Calculated properties

| Formula | Case | Theory | Remark | Result |
|---|---|---|---|---|
| short-circuited metal-insulator-metal stack (metal: Pd(001), insulator: wurtzite AlN(0001)) | 8 cation planes thick, fcc Pd strained to fit the film, abrupt single-domain model, at the interface that the polarization points toward | r²SCAN+rVV10 | not checked against measurements | interlayer spacing between the last cation layer of the film and the first electrode layer 2.14 angstrom; corrugation of the electrode plane nearest the film 0.02 angstrom; area-normalized Bader charge of the adjacent half-electrode -6.33 e/nm²; average net charge on the film's outermost nitrogen atoms from Bader analysis -2.34 e; z(outermost N) − z(outermost cations) in the film (z pointing outward) -0.60 angstrom |
| gaseous nPr | name: propyl radical | binary-encounter-Bethe (BEB) theory on G0W0 levels//ωB97X-D3(BJ) | this method missed its lab check | peak total electron-impact ionisation cross-section 8.96 Å² |
| bare (101) surface of anatase TiO<sub>2</sub> | reaction SiCl3* → SiCl2* + Cl* (further dissociation; following Si2Cl6 → SiCl3* + SiCl3*; the grafted Si is bonded to one O of the surface; SiCl3 = trichlorosilyl), cell cross-section 1.16 nm² parallel to the surface | transition-state theory on rev-vdW-DF2//r²SCAN+rVV10 | not checked against measurements; other bonds change too | log10(k/s⁻¹) from the start of the reaction path at 100 °C -8.3; log10(k/s⁻¹) from the start of the reaction path at 200 °C -4.0; log10(k/s⁻¹) from the start of the reaction path at 300 °C -1.2; log10(k/s⁻¹) from the start of the reaction path at 400 °C 0.8 |
| intergranular diffusion of manganese along the Σ3(111)[1-10] symmetrical tilt boundary of bcc molybdenum | - | DFT-r2SCAN | this method missed its lab check | energy barrier for migration along [1-10] of the pair formed by Mn on a Mo site and a Mo vacancy 1.35 eV; energy barrier for migration along [11-2] of the pair formed by Mn on a Mo site and a Mo vacancy 1.36 eV; E<sub>m</sub>(Mn_i) along [1-10], interstitial or interstitialcy 1.91 eV; E<sub>m</sub>(Mn_i) along [11-2], interstitial or interstitialcy 1.91 eV |
| H_i in the interfacial region of HfO<sub>2</sub> on Si(001) | 0.1 Å into the amorphous HfO2 from interface 2, the lower (001) face of Si against HfO2, bonded to 1 O at charge +1, bonded to 1 H at charge -1 | HISS | one site in one model; a metastable level in HSE06; its rebonding leaves an atom further out short of a bond; the defect moves or rebonds away from this site; its depth differs with its charge; the same calculation in HSE06 missed its lab check | 0/-1 trap level above the silicon valence band edge 0.81 eV |
| Si dangling bond with N_3 back-bonding and an added O, near the Si<sub>3</sub>N<sub>4</sub>/Al<sub>0.25</sub>Ga<sub>0.75</sub>N interface on the polar faces | 1.0 Å deep in a-Si<sub>3</sub>N<sub>4</sub> on N-face Al<sub>0.25</sub>Ga<sub>0.75</sub>N (000-1), interface 2 | DFT-HSE06 | one site in one model; the passivant also bonds to other atoms; this method missed its lab check | isotropic hyperfine coupling constant A<sub>iso</sub> of the 14N nucleus with the most spin density, charge state 0 28.1 MHz |
| bilayer of GaSe-type GaInS2 (S-Ga-In-S from the bottom) on PtSe2 in AbC BccB stacking | stacking written from the bottom layer up, anion sites capitalized, lattice mismatch fully accommodated by strain | r²SCAN+rVV10 | not checked against measurements | energy relative to AbC AbbA stacking 2.25 meV per unit cell; interlayer distance between facing atomic planes 3.182 angstrom; Δφ (electrostatic potential in vacuum, above minus below) -365.8 mV; frequency of the shearing vibration between rigid layers 13.6 cm⁻¹; rigid-layer breathing mode frequency 26.5 cm⁻¹; transferred electron density Δn (bottom layer → top layer) -1.60 ×10¹² cm⁻² |
| orthorhombic antipolar HfO<sub>2</sub> (space group No. 61, Pbca) containing yttrium on 6.25% and niobium on 6.25% of its cation sites | -2% biaxial strain relative to the polar phase's (001) plane, lowest-energy orientation for this phase, one Hf<sub>28</sub>Y<sub>2</sub>Nb<sub>2</sub>O<sub>64</sub> SQS cell | DFT-r2SCAN | not checked against measurements | energy relative to the polar o-phase (Pca2_1) film -41.7 meV per formula unit |
| CH<sub>3</sub>C(CH<sub>2</sub>)(CH<sub>3</sub>)N adsorbed on Si-terminated Mo<sub>3</sub>Si(110) with 14.8 × 10¹⁴ atoms/cm² of predeposited Si | 1.35 nm² of surface per periodic cell | r²SCAN+rVV10//rev-vdW-DF2 | the same calculation in rev-vdW-DF2 missed its lab check on clean surfaces; the surface itself rearranges; an adsorbed state may be short-lived; the layer has a lower arrangement that the search missed | formation energy (gas-phase references: CH<sub>4</sub>, NH<sub>3</sub>, H<sub>2</sub>) 2.46 eV; E<sub>ads</sub> − E<sub>ads</sub>(clean surface), positive if weaker -0.17 eV |
| the gas-phase silylation SnCl4 + Si2Cl6 → Sn(SiCl3)Cl3 + SiCl4 | - | r²SCAN-D4//ωB97X-D3(BJ) | not checked against measurements | H(TS) − H(separated reactants) at 298 K on the singlet (S = 0) surface 251.7 kJ/mol |
| reaction Al(iPr-amd)(C2H5)* → Al(iPr-amd)* + C2H5* on Al/Cu-terminated θ-CuAl2(101) | iPr-amd: N,N'-diisopropylacetamidinate | RPBE//rev-vdW-DF2 | this method puts whole depositions too far uphill | energy of reaction with all species adsorbed separately -0.23 eV |
| Si | Ni at an interstitial site adjacent to In at a substitutional site (Ni<sub>i</sub>–In<sub>Si</sub>), charge 0, spin 1/2, about Cs symmetry, nucleus: Ni with 5 Si at 2.27 to 2.37 Å and 1 In at 2.53 Å, part of the defect and with the most spin | PBEsol on HSE06 geometries | not checked against measurements | eQV_zz/h for ⁶¹Ni 0.93 MHz |
| Br<sub>2</sub>/monoclinic HfO<sub>2</sub>(-111) adsorption system, bare surface | coverage 0.76 per nm², reacted: split into Br (on Hf) and Br (on O), 1 Br-Br bond opened | r²SCAN+rVV10 | not checked against measurements; other products may be lower | adsorption energy of the reacted state relative to the gas-phase molecule (negative if exothermic) -1.19 eV |
| Ge | Sn at a substitutional site adjacent to S at a substitutional site (Sn<sub>Ge</sub>–S<sub>Ge</sub>), at the measured lattice, charge +2, atom: Sn with 3 Ge at 2.59 Å and 1 S at 2.65 Å, part of the defect | r²SCAN ΔSCF | such values missed their lab check, which had only other elements; one k-point can split like atoms by about 0.3 eV; less sure, as charge may have moved towards the hole | Sn 3d core-level shift with respect to Sn_Ge in the 0 charge state 1.02 eV; final-state contribution to the Sn 3d core-level shift relative to Sn on the Ge site in charge state 0 0.00 eV |
| reaction MoF5(g) + 13 SiHCl3(g) → MoSi2(s) + 27/4 SiCl4(g) + 4 SiCl3F(g) + 1/4 SiF4(g) + 13/2 H2(g) | - | RPBE//rev-vdW-DF2 | this method missed its lab check, putting depositions too far uphill | electronic contribution to the reaction energy -5.48 eV; reaction free energy at 200 °C with each gas at 1 bar -6.46 eV; reaction free energy at 300 °C with each gas at 1 bar -6.62 eV; reaction free energy at 400 °C with each gas at 1 bar -6.78 eV |
| Li/Ta co-substituted AlN in the layered hexagonal phase, kept flat, with cation-site fractions of 8.33% and 8.33%, respectively | fully relaxed, single Al<sub>40</sub>Li<sub>4</sub>Ta<sub>4</sub>N<sub>48</sub> SQS | DFT-r2SCAN | not checked against measurements | relative energy with respect to the wurtzite phase 81.9 meV per formula unit |